amorphous Si$_{33.33}$O$_{66.67}$, carbon atom occupying a silicon site (CSi), site average / DFT-HSE06 (remark: this method missed its lab check; a learned potential made the glass; HSE06 spreads holes too much in silica) / vertical level above valence band (charge +1 to 0): 3.82 eV / vertical level below conduction band (charge +1 to 0): 3.67 eV / vertical level above valence band (charge -1 to 0): 3.35 eV / vertical level below conduction band (charge -1 to 0): 4.14 eV / vertical level above valence band (charge -2 to -1): 3.68 eV / vertical level below conduction band (charge -2 to -1): 3.82 eV
amorphous 43.2Ta$_2$O$_5$-16.8Nb$_2$O$_5$-24ZrO$_2$-16HfO$_2$ (mol%) / r²SCAN+rVV10 (remark: a learned potential made the glass) / Cahill-Pohl minimum thermal conductivity at 300 K: 0.82 W/(m K) / Cahill-Pohl minimum thermal conductivity at high temperature: 0.88 W/(m K) / longitudinal speed of sound: 4.24 km/s / transverse speed of sound: 2.39 km/s
amorphous 59Ta$_2$O$_5$-41Nb$_2$O$_5$ (mol%) / r²SCAN+rVV10 (remark: a learned potential made the glass; this method failed its lab check; its conductivities tend to be low) / Allen-Feldman thermal conductivity (100 K): 0.363 W/(m K) / Allen-Feldman thermal conductivity (150 K): 0.488 W/(m K) / Allen-Feldman thermal conductivity (200 K): 0.574 W/(m K) / Allen-Feldman thermal conductivity (250 K): 0.636 W/(m K) / Allen-Feldman thermal conductivity (400 K): 0.742 W/(m K) / Allen-Feldman thermal conductivity (500 K): 0.778 W/(m K)
amorphous 71In$_2$O$_3$–29ZnO (mol%) / r²SCAN+rVV10 (remark: a learned potential made the glass; this method failed its lab check; its conductivities tend to be low) / Allen-Feldman thermal conductivity at 300 K: 0.817 W/(m K) / thermal diffusivity at 300 K: 0.321 mm²/s
Co$_{82}$C$_7$B$_6$P$_5$ glass / DFT-r2SCAN (remark: a learned potential made the glass) / density: 8.35 g/cm³
amorphous N53Si42O5 at 2.909 g/cm³ / r²SCAN+rVV10 (remark: a learned potential made the glass; this method failed its lab check; its conductivities tend to be low) / Allen-Feldman thermal conductivity (100 K): 0.493 W/(m K) / Allen-Feldman thermal conductivity (150 K): 0.810 W/(m K) / Allen-Feldman thermal conductivity (200 K): 1.06 W/(m K) / Allen-Feldman thermal conductivity (250 K): 1.24 W/(m K) / Allen-Feldman thermal conductivity (400 K): 1.56 W/(m K) / Allen-Feldman thermal conductivity (500 K): 1.67 W/(m K)
amorphous Ta53Si21Al13Ti13 oxide / r²SCAN+rVV10 (remark: a learned potential made the glass) / Cahill-Pohl minimum thermal conductivity at 300 K: 0.86 W/(m K) / Cahill-Pohl minimum thermal conductivity at high temperature: 0.94 W/(m K) / longitudinal speed of sound: 4.50 km/s / transverse speed of sound: 2.53 km/s
amorphous Y$_{40}$O$_{60}$, aluminum interstitial (Al$_{\mathrm{i}}$), site average / DFT-HSE06 (remark: this method missed its lab check; a learned potential made the glass; only 1 of 5 sites gave a value) / vertical level above valence band (charge +2 to +1): 4.71 eV / vertical level below conduction band (charge +2 to +1): 0.44 eV
amorphous 74SnO$_2$-17ZnO-9GeO$_2$ (mol%) / r²SCAN+rVV10 (remark: a learned potential made the glass) / Cahill-Pohl minimum thermal conductivity at 300 K: 0.92 W/(m K) / Cahill-Pohl minimum thermal conductivity at high temperature: 1.0 W/(m K) / longitudinal speed of sound: 4.97 km/s / transverse speed of sound: 2.52 km/s
amorphous Si$_{25}$Sb$_7$Te$_{68}$ / DFT-r2SCAN (remark: a learned potential made the glass) / static dielectric constant: 15.222
amorphous Si$_{55}$N$_8$H$_{37}$ (2.264 g/cm3) / r²SCAN+rVV10 (remark: a learned potential made the glass) / Cahill-Pohl minimum thermal conductivity at 300 K: 1.3 W/(m K) / Cahill-Pohl minimum thermal conductivity at high temperature: 1.6 W/(m K) / longitudinal speed of sound: 7.37 km/s / transverse speed of sound: 4.04 km/s
amorphous B$_5$C$_{80}$H$_{15}$ (1.950 g/cm3) / r²SCAN+rVV10 (remark: a learned potential made the glass; this method failed its lab check; its conductivities tend to be low) / Allen-Feldman thermal conductivity (100 K): 0.399 W/(m K) / Allen-Feldman thermal conductivity (150 K): 0.688 W/(m K) / Allen-Feldman thermal conductivity (200 K): 0.963 W/(m K) / Allen-Feldman thermal conductivity (250 K): 1.21 W/(m K) / Allen-Feldman thermal conductivity (400 K): 1.72 W/(m K) / Allen-Feldman thermal conductivity (500 K): 1.93 W/(m K)